CoCuF6 in R-3, Fe substituting for Co, 1 in 4
functional: r2SCAN meta-GGA
remark: doubtful: the reference from which the result counts may be unsound
substitution energy: -2.79 eV